DFT results

Calculations on the reaction Al(CH3CH(CH2)CH3)(iPr-amd)* → Al(CH3CH(CH2)CH3)* + iPr-amd* on Al-terminated Ni2Al3(10-11) (iPr-amd: N,N'-diisopropylacetamidinate) with harmonic transition-state theory on r2SCAN+rVV10//rev-vdW-DF2 (remark: the same calculation in rev-vdW-DF2 missed its lab check on barriers) yield a log10 of the forward rate constant in s⁻¹ (200 °C) of 0.1, a log10 of the forward rate constant in s⁻¹ (300 °C) of 2.6, a log10 of the forward rate constant in s⁻¹ (400 °C) of 4.3 and a log10 of the backward rate constant in s⁻¹ (300 °C, per site at unit coverages) of -0.1.
With harmonic transition-state theory on r2SCAN+rVV10//rev-vdW-DF2, we obtain for the reaction of adsorbed Rh(hfac) with adsorbed H giving adsorbed Rh and adsorbed Hhfac on Rh(100) (Hhfac: hexafluoroacetylacetone (enol), hfac: hexafluoroacetylacetonate) (remark: the same calculation in rev-vdW-DF2 missed its lab check on barriers; a bond is so stretched that an adsorbate may be little more than its pieces) a log10 of the forward rate constant in s⁻¹ (200 °C, per site at unit coverages) of -0.1, a log10 of the forward rate constant in s⁻¹ (300 °C, per site at unit coverages) of 2.3 and a log10 of the forward rate constant in s⁻¹ (400 °C, per site at unit coverages) of 3.9.
Calculations on the reaction Mo((CH3)3CN)2Cl2* + O* → Mo(CH3C(CH2)(CH3)N)((CH3)3CN)Cl2* + OH* on Mo(110) precovered with 9.1 O per nm² (in-plane cell area 1.75 nm²) with harmonic transition-state theory on RPBE//rev-vdW-DF2 (remark: an adsorbed state may be short-lived; it may split as it lands; may be too fast, as any rise to the separated fragments isn't counted) yield a log10 of the forward rate constant in s⁻¹ (200 °C, per site at unit coverages) of -9.7, a log10 of the forward rate constant in s⁻¹ (300 °C, per site at unit coverages) of -6.0 and a log10 of the forward rate constant in s⁻¹ (400 °C, per site at unit coverages) of -3.4.
Calculations on the elementary step Ir(acac)* → Ir(CH3C(O)CHC(CH2)O)* + H* on the Ir(100) surface (acac: acetylacetonate) with harmonic transition-state theory on r2SCAN+rVV10//rev-vdW-DF2 (remark: the same calculation in rev-vdW-DF2 missed its lab check on barriers) yield a log10 of the forward rate constant in s⁻¹ (200 °C) of 8.1, a log10 of the forward rate constant in s⁻¹ (300 °C) of 9.0, a log10 of the forward rate constant in s⁻¹ (400 °C) of 9.5 and a log10 of the backward rate constant in s⁻¹ (300 °C, per site at unit coverages) of 2.3.
With harmonic transition-state theory on RPBE//rev-vdW-DF2, we obtain for the dissociation of TiBr4* into TiBr3* and Br* on the Si-terminated C54 TiSi2(111) surface precovered with 5.9 I atoms/nm² (in-plane cell area 1.36 nm²) (remark: the layer has a lower arrangement that the search missed; the layer rearranges into a higher form than its reference, and a lower one may exist; only an estimate, as no saddle converged; may be too fast, as any rise to the separated fragments isn't counted; the reactant is unbound in this method, so this means little) a log10 of the forward rate constant in s⁻¹ (200 °C) of 6.6, a log10 of the forward rate constant in s⁻¹ (300 °C) of 7.6 and a log10 of the forward rate constant in s⁻¹ (400 °C) of 8.3.
Calculations on the reaction Ru(PhEt)(chd)* → Ru(PhEt)* + chd* on Ru(0001) precovered with 0.6 PhEt per nm² (1.59 nm² cell, PhEt: ethylbenzene, chd: 1,3-cyclohexadiene) with harmonic transition-state theory on r2SCAN+rVV10//rev-vdW-DF2 (remark: the same calculation in rev-vdW-DF2 missed its lab check on clean surfaces' barriers; the barrier may be too high, as the path starts above the reactants' lowest state; may be too fast, as any rise to the separated fragments isn't counted; further bonds break past the saddle) yield a log10 of the forward rate constant in s⁻¹ (200 °C) of -28.8, a log10 of the forward rate constant in s⁻¹ (300 °C) of -21.2, a log10 of the forward rate constant in s⁻¹ (400 °C) of -15.8 and a log10 of the reaction probability per collision from the gas (300 °C, if the layer doesn't block it) of -20.7.
With harmonic transition-state theory on r2SCAN+rVV10//rev-vdW-DF2, we obtain for CCHCHCHCC* dissociation into CCHCHCHC* and C* on the Al/Ru-terminated RuAl(110) surface (remark: the same calculation in rev-vdW-DF2 missed its lab check on barriers; the slab's lower magnetic state isn't used) a log10 of the forward rate constant in s⁻¹ (200 °C) of 0.1, a log10 of the forward rate constant in s⁻¹ (300 °C) of 2.2, a log10 of the forward rate constant in s⁻¹ (400 °C) of 3.8 and a log10 of the backward rate constant in s⁻¹ (300 °C, per site at unit coverages) of -4.5.
With harmonic transition-state theory on RPBE//rev-vdW-DF2, we obtain for the reaction Al(C2H5)(dmap)* → Al(dmap)* + C2H5* on Al/Cu-terminated η2-CuAl(001) (axes b < c < a) (dmap: 1-dimethylamino-2-propoxide) a log10 of the forward rate constant in s⁻¹ (200 °C) of 3.0, a log10 of the forward rate constant in s⁻¹ (300 °C) of 4.7, a log10 of the forward rate constant in s⁻¹ (400 °C) of 5.8 and a log10 of the backward rate constant in s⁻¹ (300 °C, per site at unit coverages) of 2.7.
With harmonic transition-state theory on optB88-vdW//rev-vdW-DF2, we obtain for the reaction Al(CH3CH(CH2)CH3)2* + Ni(tmeda)Cl2* → Al(CH3CH(CH2)CH3)2Cl* + Ni(tmeda)Cl* on Al/Ni-terminated NiAl(110) (tmeda: tetramethylethylenediamine) (remark: the same calculation in rev-vdW-DF2 missed its lab check on barriers; the path may rise further; only an estimate, as no saddle converged; further bonds break past the saddle) a log10 of the forward rate constant in s⁻¹ (200 °C, per site at unit coverages) of 9.2, a log10 of the forward rate constant in s⁻¹ (300 °C, per site at unit coverages) of 9.6, a log10 of the forward rate constant in s⁻¹ (400 °C, per site at unit coverages) of 10.0 and a log10 of the backward rate constant in s⁻¹ (300 °C, per site at unit coverages) of 1.0.
Calculations on the reaction Co(acac)2* → Co(acac)* + acac* on Si-terminated CoSi2(111) precovered with 2.7 N(CH3)2 per nm² (1.49 nm² cell, acac: acetylacetonate) with harmonic transition-state theory on r2SCAN+rVV10//rev-vdW-DF2 (remark: the same calculation in rev-vdW-DF2 missed its lab check on clean surfaces' barriers; may be too fast, as any rise to the separated fragments isn't counted; may be bound too weakly, as this method favours another spin) yield a log10 of the forward rate constant in s⁻¹ (200 °C) of 13.0, a log10 of the forward rate constant in s⁻¹ (300 °C) of 13.1, a log10 of the forward rate constant in s⁻¹ (400 °C) of 13.1 and a log10 of the reaction probability per collision from the gas (300 °C, if the layer doesn't block it) of 0.0.
Calculations on the reaction Al(C2H5)2(dmap)* → Al(C2H5)2* + dmap* on Al/Cu-terminated θ-CuAl2(101) (dmap: 1-dimethylamino-2-propoxide) with harmonic transition-state theory on optB88-vdW//rev-vdW-DF2 (remark: the same calculation in rev-vdW-DF2 missed its lab check on barriers) yield a log10 of the forward rate constant in s⁻¹ (200 °C) of 5.1, a log10 of the forward rate constant in s⁻¹ (300 °C) of 6.4, a log10 of the forward rate constant in s⁻¹ (400 °C) of 7.3, a log10 of the backward rate constant in s⁻¹ (300 °C, per site at unit coverages) of 6.8 and a log10 of the reaction probability per collision from the gas (300 °C) of 0.0.
Calculations on the reaction CHCCHCC* → CCCHCC* + H* on Al/Co-terminated CoAl(110) precovered with 14.3 Al per nm² (0.91 nm² cell) with harmonic transition-state theory on r2SCAN+rVV10//rev-vdW-DF2 (remark: the same calculation in rev-vdW-DF2 missed its lab check on clean surfaces' barriers; the surface itself rearranges; the slab's lower magnetic state isn't used) yield a log10 of the forward rate constant in s⁻¹ (200 °C) of -3.8, a log10 of the forward rate constant in s⁻¹ (300 °C) of -0.7, a log10 of the forward rate constant in s⁻¹ (400 °C) of 1.5 and a log10 of the backward rate constant in s⁻¹ (300 °C, per site at unit coverages) of 1.3.